Calculated properties

## reaction Al(iPr-amd)* → Al* + iPr-amd* on Cu(111), iPr-amd: N,N'-diisopropylacetamidinate
optB88-vdW//rev-vdW-DF2 results
remark: the same calculation in rev-vdW-DF2 missed its lab check
activation energy (Ea) relative to the adsorbed reactant state: 1.92 eV

## H atom transfer from adsorbed CHOH to the Si-terminated (112) surface of tetragonal MoSi₂, leaving HCO*
rev-vdW-DF2 results
remark: this method missed its lab check; the surface itself rearranges
activation energy (Ea) relative to the adsorbed reactant state: 0.85 eV

## the reaction SiH3SiH* → SiH3* + SiH* on Si-terminated NbSi2(10-12)
RPBE//rev-vdW-DF2 results
activation energy (Ea) relative to the adsorbed reactant state: 0.59 eV

## reaction C2H4* → 2 CH2* on Sc/Si-terminated ScSi(010) (axes c < a < b)
RPBE//rev-vdW-DF2 results
remark: the program warned about an electronic state
activation energy (Ea) relative to the adsorbed reactant state: 2.07 eV
apparent activation energy relative to the gas-phase reactant: 1.72 eV